{"formula": "atomic S on the Al-terminated RuAl(100) surface", "case": "1.4 S atoms/nm², most stable site", "xc": "rev-vdW-DF2", "largest atomic displacement in the host lattice [Å]": 0.07, "lattice distortion energy of the host [eV]": 0.05}
{"formula": "gas-phase ion-pair formation e⁻ + InEtCl2 → InEtCl⁺ + Cl⁻ + e⁻", "xc": "B2GP-PLYP-D3(BJ)//ωB97X-D3(BJ)", "remark": "not checked against measurements", "thermochemical threshold E_th(0 K) [eV]": 7.14}
{"formula": "an isolated pair of neutral S and Ca atoms", "case": "lowest electronic state found, spin-unrestricted", "xc": "scalar-relativistic LDA", "remark": "unlike r2SCAN's", "excess of α over β electrons at an interatomic distance of 0.7 Å": 2, "excess of α over β electrons at an interatomic distance of 1.1 Å": 0.00, "excess of α over β electrons at an interatomic distance of 1.3 Å": 0.00}
{"formula": "anation of aqueous [VF(H2O)5]²⁺ by F⁻ yielding [VF2(H2O)4]⁺ + H2O", "xc": "ωB97M-V/C-PCM//B3LYP-D4 with no outer waters", "remark": "the same calculation in ωB97M-V/SMD missed its lab check", "binding constant expressed as log10 K at 25 °C": 26.3}
{"formula": "amorphous Ga-Zn oxide (Ga:Zn = 1:5)", "case": "O atom (neighbours Ga at 1.88 Å (which has 4 O), Ga at 1.89 Å (4 O), Zn at 2.06 Å (3 O), Zn at 2.31 Å (4 O); 3.66 Å from the defect) at an O vacancy holding one H (charge 0; as H on metal; the missing O was bonded to 1 Ga and 3 Zn; nearest metals Ga at 1.6 Å, Zn at 2.0 Å, Zn at 2.1 Å, Zn at 2.8 Å and Ga at 3.2 Å)", "xc": "HSE06 on r²SCAN geometries", "remark": "not checked against measurements; a learned potential made the glass; this form is never the stable one in HSE06", "A_iso(¹⁷O) [MHz]": -45.7, "¹⁷O hyperfine principal value (smallest in magnitude) [MHz]": -40.0, "principal ¹⁷O HFCC (middle in magnitude) [MHz]": -40.2, "principal ¹⁷O HFCC (largest in magnitude) [MHz]": -56.9}
{"formula": "β-Si3N4", "sg": "P63/m", "case": "vacancy of N next to interstitial H, charge -1, spin 1/2, on the N site with 3 Si at a mean 1.74 Å, about C1 symmetry, nucleus: Si with 4 N at 1.73 to 1.74 Å, 3.08 Å from the atom with the most spin", "xc": "r²SCAN on HSE06 geometries", "remark": "this charge is never the stable one", "local spin population from Voronoi analysis [electrons]": 0.016}
{"formula": "step in which adsorbed CH3NC(CH)O and adsorbed O react to give adsorbed CH3NC(C)O and adsorbed OH on Ru(10-11)", "xc": "harmonic transition-state theory on rev-vdW-DF2", "remark": "this method missed its lab check on barriers", "log10(k_f/s⁻¹) at 200 °C, per site at unit coverages": 0.8, "log10(k_f/s⁻¹) at 300 °C, per site at unit coverages": 3.0, "log10(k_f/s⁻¹) at 400 °C, per site at unit coverages": 4.5, "log10 of the reverse reaction rate per site in s⁻¹ at unit coverages and 300 °C": 3.6}
{"formula": "the aqueous equilibrium [FeF2(H2O)4] + F⁻ ⇌ [FeF3(H2O)2]⁻ + 2 H2O", "xc": "ωB97M-V/SMD//B3LYP-D4 with no outer waters", "remark": "this method missed its lab check; the method's mean absolute error on like measurements is 8.1 log units", "binding constant expressed as log10 K at 25 °C": 7.5, "standard reaction Gibbs energy at 25 °C [kJ mol⁻¹]": -42.7}
{"formula": "dimerized Si(100) slab (2×1 reconstruction, one terminal H per dimer atom)", "case": "band of the rock of CH3 bonded to Si (mixed with the antisymmetric Si-C stretch of CH3 bonded to Si; the 3rd highest in wavenumber of 3 such; 3 modes per cell) at the reacting site after the step Si-H* + SiMe3Cl → Si-SiMe3* + HCl, 1.2 nm² cell", "xc": "DFT (PBEsol)", "remark": "not checked against measurements; the product may have lower forms", "absolute IR intensity A per cell (E-field perpendicular to the surface) [km/mol]": 0.1}
{"formula": "reaction SiH2Cl2(g) + e⁻ → SiH2Cl⁻(g) + Cl(g)", "xc": "CCSD(T)//ωB97X-D3(BJ)", "remark": "not checked against measurements", "thermochemical threshold E_th(0 K) [eV]": 2.86}
{"formula": "AlN(10-10) passivated with one NH2 group on every outermost Al and one H atom on every outermost N", "case": "band of the rock of CH3 bonded to C (mixed with the rock of CH3 bonded to N; the highest in wavenumber of 3 such; 3 modes per cell) at the reacting site after the step N-H* + Hf(NEtMe)4 → N-Hf(NEtMe)3* + HNEtMe, 0.9 nm² cell", "xc": "rev-vdW-DF2", "remark": "not checked against measurements; the product may have lower forms", "absolute IR intensity A per cell (E-field perpendicular to the surface) [km/mol]": 2.3}
{"formula": "ZrCl4 on H-terminated Si0.5Ge0.5(100)-(2×1), with one H per dimer atom", "case": "coverage 0.82 per nm², intact", "xc": "r²SCAN+rVV10", "remark": "not checked against measurements; one random arrangement of the alloy", "adsorption energy, defined as E(adsorbate/surface) − E(surface) − E(free adsorbate) [eV]": -0.52}
{"formula": "O vacancy with added NH near the interface of amorphous Al2O3 on amorphous InGaZnO4", "case": "5.1 Å into the amorphous Al2O3 from interface 1", "xc": "r2SCAN meta-GGA", "remark": "one site in one model; a metastable level in HSE06; the glass itself may hold the carrier; the passivant doesn't stay bonded at the defect; the same calculation in HSE06 missed its lab check", "(+2/+1) charge transition level above the VBM of amorphous InGaZnO4 [eV]": 0.61}
{"formula": "SiH2F2/W(110)", "xc": "detailed balance with unit sticking on optB88-vdW//rev-vdW-DF2", "remark": "the same calculation in rev-vdW-DF2 missed its lab check on binding energies", "log10(k_des/s⁻¹) at 200 °C": -5.6, "log10(k_des/s⁻¹) at 300 °C": -1.8, "log10(k_des/s⁻¹) at 400 °C": 0.9}
{"formula": "gaseous SiF(OH)⁺", "case": "doublet, cation of: fluoro(hydroxo)silicon", "xc": "ωB97X-D3(BJ)", "r(Si-F) [Å]": 1.544, "r(Si-O) [Å]": 1.568, "angle subtended at Si by F and O [deg]": 117}
{"formula": "the Σ83 (119)[1-10] symmetric tilt grain boundary in rock-salt TiC", "xc": "RPBE", "remark": "not checked against measurements; a lower structure may exist", "E_GB [J/m²]": 1.757}
{"formula": "tetragonal Zr2Ni2In", "sg": "P4/mbm, #127", "case": "r2SCAN structure", "xc": "DFT (PBEsol)", "ρ₀λ product along a (constant mean free path approximation) [×10⁻¹⁶ Ω m²]": 27.1, "(ρ₀λ)_c, constant mean free path [×10⁻¹⁶ Ω m²]": 8.27, "ρλ product (constant mean free path, from the direction-averaged conductivity) [×10⁻¹⁶ Ω m²]": 15.4}
{"formula": "one zirconium atom on an unsupported 1T-phase PtSe2 monolayer with one selenium vacancy on the upper side", "case": "where it lands from above, in a periodic sheet of 47 atoms", "xc": "HSE06+rVV10 on r²SCAN+rVV10 geometries", "energy of the highest occupied state referenced to the atom-side vacuum level [eV]": -5.72, "absolute LUMO level on the vacuum scale, atom side [eV]": -3.93}
{"formula": "wurtzite-structure AlN containing 25 at.% magnesium and 25 at.% silicon relative to total cations", "case": "stress-free, one quasi-random Al24Mg12Si12N48 cell", "xc": "HSE06 hybrid DFT", "remark": "the same calculation in r2SCAN+rVV10 missed its lab check", "kt2 (electromechanical coupling) [%]": 7.3}
{"formula": "bare Ir(111) following nitrogen adsorption, 1.3 × 10¹⁴ cm⁻² N added", "case": "0.76 nm² cell", "xc": "RPBE//r²SCAN+rVV10", "remark": "r2SCAN+rVV10 missed its lab check on level shifts", "work function (WF) [eV]": 5.38, "shift in work function (ΔΦ) caused by the surface modification [eV]": 0.02}
{"formula": "fluorinated monoclinic HfO2(-111), with 18.3 F per nm²", "case": "surface O atom (bonded to 3 Hf; 3.2 Å below the adsorbate-free surface's top heavy atom) beside reacted InMe3 (split into C2H6In (on F) and CH3 (on Hf)), coverage 0.76 per nm²", "xc": "r²SCAN ΔSCF on r²SCAN+rVV10 geometries", "remark": "its lab check passed, but had no case like this; the surface is metastable, as it has a lower form; other products may be lower", "O 1s binding energy (referenced to the vacuum level of the adsorbate-free surface, calibrated to one measured line) [eV]": 537.53, "O 1s BE shift from the substrate signal [eV]": -0.31, "initial-state contribution to the O 1s core-level shift relative to the substrate peak [eV]": -0.31, "O 1s XPS shift due to final-state effects, measured from the substrate's own peak [eV]": 0.00}
{"formula": "the aqueous cleavage of the Hf-O bond of Hf(OH)3-OZr(OH)3 (a cluster model of doped or mixed HfO2) by water", "case": "3 further explicit waters, in pure water, hydrolysis", "xc": "LC-ωPBE-D3(BJ)/SMD//B3LYP-D4", "remark": "this method missed its lab check; the change with temperature is unreliable; the metal has fewer neighbors than in many solids, so may react far more easily than its film; the metal may hold too few waters; ωB97M-V's barriers on metals are below measured ones; forms with a further bridge, which can be much lower, were left out", "log10(k_Eyring/s⁻¹) per bond at 80 °C in pure water": 3.8, "log10(k_Eyring/s⁻¹) per bond at 160 °C in pure water": 5.3}
{"formula": "isolated neutral Mg–Sn diatomic system", "case": "lowest electronic state found, classical scattering by the repulsive part of the potential, by centre-of-mass energy", "xc": "scalar-relativistic ωB97M-V", "remark": "not checked against measurements", "transport cross section at 100 eV [Å²]": 3.77, "transport cross section at 300 eV [Å²]": 2.27, "transport cross section at 1000 eV [Å²]": 1.12, "transport cross section at 3000 eV [Å²]": 0.530}
{"formula": "the reaction SiHF* → SiH* + F* on Si/Ti-terminated C54-TiSi2(131) (axes a < b < c)", "xc": "optB88-vdW//rev-vdW-DF2", "remark": "not checked against measurements", "reaction energy at infinite separation of the adsorbed species [eV]": -0.70}